{"formula": "amorphous indium-gallium oxide (1:5 In:Ga)", "case": "O atom (neighbours Ga at 1.81 Å (which has 4 O), Ga at 1.85 Å (4 O), In at 2.18 Å (5 O); 3.27 Å from the defect) at an O vacancy holding one H (charge +1; as H on metal; the missing O was bonded to 1 In and 2 Ga; nearest metals Ga at 1.6 Å, In at 2.3 Å, Ga at 2.7 Å, Ga at 2.9 Å and Ga at 3.2 Å)", "xc": "HSE06 on r²SCAN geometries", "remark": "such values missed their lab check; a learned potential made the glass; includes a lasting rearrangement of the glass", "C_Q (e²qQ/h) of ¹⁷O [MHz]": 6.20, "EFG asymmetry parameter η": 0.35}
{"formula": "layered hexagonal (held flat) Al0.67Sc0.33N with Zn on 2.08% of the cation sites and O on 2.08% of the anion sites", "case": "stress-free, one quasi-random Al31Sc16ZnN47O cell", "xc": "r2SCAN meta-GGA", "remark": "not checked against measurements", "unit-cell dimension a [Å]": 3.432, "c lattice parameter [Å]": 4.302}
{"formula": "(OH + H)/Ge(100)-(2×1) with one pair on every dimer and all pairs oriented alike along the row", "case": "band of the rock of CH3 bonded to N (the 2nd highest in wavenumber of 3 such; 3 modes per cell) at the reacting site after the step O-H* + Hf(NMe2)4 → O-Hf(NMe2)3* + HNMe2, cell area 1.3 nm²", "xc": "r²SCAN+rVV10", "remark": "not checked against measurements; the product may have lower forms", "out-of-plane IR intensity per cell [km/mol]": 1.9}
{"formula": "Ru(0001), with a quarter layer of O in hcp hollows (2×2)", "case": "Hf atom (in C13H17HfO; bonded to O and 10 C, and to O of the surface) of reacted Hf(MeCp)2Me(OMe) (split into C13H17HfO (on O) and CH3 (on Ru)), coverage 0.57 per nm²", "xc": "r²SCAN ΔSCF on r²SCAN+rVV10 geometries", "remark": "its lab check passed, but had no case like this; its calibration, in a metal, may not carry over; other products may be lower; less sure for a transition metal in a compound", "binding energy of the Hf 4f7/2 photoemission line (zero at the Fermi level, calibrated using one measured line) [eV]": 16.11}
{"formula": "Ni/Co(0001) (single adatom, 1.5% biaxial tensile strain)", "xc": "transition-state theory on RPBE", "remark": "not checked against measurements; only a scale, as the barrier is under 3 kT", "hopping rate per path in the easiest direction at 400 °C [s⁻¹]": 2e+11}
{"formula": "additional gold atom in the amorphous La2O3 matrix", "case": "charge state 0, averaged over the lowest-energy site in each cell", "xc": "PBEsol on r²SCAN geometries", "remark": "not checked against measurements; a learned potential made the glass; charge or spin leaves the guest in some cells; the glass settled further in some cells; this method may prefer other sites", "E_sol (ref. bulk Au) [eV]": 2.03, "solution energy relative to an isolated Au atom [eV]": -1.70}
{"formula": "hydroxylated α-cristobalite SiO2(101) (single silanols, 4.9 OH/nm²)", "case": "reaction OH* + AcOH → OAc* + H2O (surface group's replacement), 1.63 nm² supercell", "xc": "transition-state theory on HSE06-D3(BJ)//r²SCAN+rVV10 with a CCSD(T) cluster correction", "remark": "not checked against measurements", "base-10 logarithm of the forward reaction rate (s⁻¹ per vacant site) for the gaseous reactant at 1 Torr and 100 °C": -4.8, "base-10 logarithm of the forward reaction rate (s⁻¹ per vacant site) for the gaseous reactant at 1 Torr and 200 °C": -3.7, "base-10 logarithm of the forward reaction rate (s⁻¹ per vacant site) for the gaseous reactant at 1 Torr and 300 °C": -3.0, "base-10 logarithm of the forward reaction rate (s⁻¹ per vacant site) for the gaseous reactant at 1 Torr and 400 °C": -2.5, "log_10 k(100 °C) for barrier crossing by the adsorbed reactant (k in s⁻¹)": -4.6, "log_10 k(200 °C) for barrier crossing by the adsorbed reactant (k in s⁻¹)": -1.0}
{"formula": "amorphous indium-zinc oxide (2:1 In:Zn)", "case": "Zn atom (bonded to 4 O; 3.60 Å from the defect) at an O vacancy holding two H (charge +2; as one H on metal and a hydroxyl; the missing O was bonded to 2 In and 2 Zn; nearest metals Zn at 2.2 Å, In at 2.2 Å, Zn at 2.3 Å, In at 2.6 Å and In at 2.9 Å)", "xc": "LAK on r²SCAN geometries", "remark": "such values missed their lab check; a learned potential made the glass; includes a lasting rearrangement of the glass", "⁶⁷Zn NQCC (C_Q) [MHz]": 7.6}
{"formula": "Ge on Si's site near the interface of amorphous SiO2 on amorphous InGaZnO4", "case": "0.9 Å into the amorphous SiO2 from interface 2, at a site bonded to 4 O", "xc": "TASK", "remark": "one site in one model; shallow levels aren't counted", "stable defect charge from VBM to CBM of amorphous InGaZnO4 [e]": 0.00}
{"formula": "Rh(100) slab, initially bare, with N surface coverage of 7.0 atoms per square nanometre", "case": "1.15 nm² surface cell", "xc": "r²SCAN+rVV10", "remark": "its electronic state is in doubt; r2SCAN+rVV10's magnetism here may be an artefact; this method missed its lab check on level shifts", "electronic work function [eV]": 5.46, "ΔΦ relative to the unmodified surface [eV]": 0.26}
{"formula": "fluorinated (-111)-oriented slab of monoclinic ZrO2 with 18.0 × 10¹⁴ fluorine atoms per cm²", "case": "reaction Zr(acnac)* + F* + Hacnac(g) → Zr(acnac)2* + HF(g) (acnac = 4-iminopent-2-en-2-olate) at a top Zr atom (originally bonded to 6 F; already out on the surface, 6.4 Å from its lattice site), for a reconstructed variant of the surface, lateral cell area 1.33 nm²", "xc": "RPBE//r²SCAN+rVV10", "remark": "not checked against measurements; includes a rearrangement of the surface; the surface has many rebuilt forms, and lower ones may exist; the surface is metastable, as it has a lower form", "reaction energy of ligand uptake [eV]": 0.36}
{"formula": "Cl-covered Ge(110)", "case": "neutral Al atom on Ge's site, 1.36 nm² surface cell", "xc": "rev-vdW-DF2//r²SCAN+rVV10", "remark": "r2SCAN+rVV10 missed its lab check; includes the strain of a crowded layer", "surface segregation energy from the 6th atomic layer, negative if favorable [eV]": -0.92, "total-energy difference E_2nd layer − E_6th layer [eV]": -0.16, "E(layer 3) − E(layer 6) [eV]": -0.18, "energy of the atom in the fourth layer relative to the sixth layer [eV]": -0.19}
{"formula": "a-InGaZnO4 (6.9 OH/nm²)", "case": "band of the bend of OH bonded to Hf and In (the higher in wavenumber of 2 such; one mode per cell) at the reacting site after the step O-HfCl3* + H2O → O-HfCl2(OH)* + HCl (earlier: HfCl4 binds at O-H and loses Cl as HCl), cell area 1.2 nm²", "xc": "r²SCAN+rVV10", "remark": "not checked against measurements; one small patch, and a learned potential made the glass; other bonds also changed, which the equation doesn't show; the product may have lower forms", "out-of-plane IR intensity per cell [km/mol]": 17}
{"formula": "the reaction Al(CH2CHCH2)(CH3)* → Al(CH2CHCH2)* + CH3* on Al-terminated Ni2Al3(10-11)", "xc": "r²SCAN+rVV10//rev-vdW-DF2", "remark": "the same calculation in rev-vdW-DF2 missed its lab check; the barrier may be too low, as DFT didn't follow the whole path", "barrier height from the adsorbed reactant to the transition state [eV]": 0.85}
{"formula": "amorphous indium-zinc oxide (1:3 In:Zn)", "case": "In atom (neighbours O at 2.15, 2.17, 2.17, 2.18, 2.26 and 2.37 Å; nearest metal Zn at 2.96 Å; 7.48 Å from the defect) at an O vacancy holding one H (charge 0; as H on metal; the missing O was bonded to 2 In and 2 Zn; nearest metals In at 2.0 Å, Zn at 2.1 Å, Zn at 2.3 Å, In at 2.6 Å and Zn at 2.7 Å)", "xc": "r2SCAN meta-GGA", "remark": "not checked against measurements; a learned potential made the glass; it may ionize in a larger cell; this method's Ga and In couplings were 30 to 70% too small in two measured radicals; the isotropic part lacks core polarization; this form is never the stable one in HSE06", "¹¹⁵In hyperfine tensor average (Axx + Ayy + Azz)/3 [MHz]": 88.6, "¹¹⁵In A-tensor principal value (smallest by absolute value) [MHz]": 88.2, "middle eigenvalue of the In-115 hyperfine matrix (ordered by magnitude) [MHz]": 88.5, "largest-magnitude principal value of the ¹¹⁵In hyperfine tensor [MHz]": 89.0}
{"formula": "zinc-blende ZnS", "sg": "F-43m", "case": "Ag on Zn's site next to Al on Zn's site, in its lowest form at each charge", "xc": "HSE06 hybrid DFT", "remark": "not checked against measurements", "donor level (+1/0) above Ev [eV]": 0.24, "shift per unit pressure of the (+1/0) defect level measured from the valence band edge, ET − EV [meV/GPa]": -7, "pressure coefficient of the depth of the (+1/0) charge transition level below the conduction band edge [meV/GPa]": 70}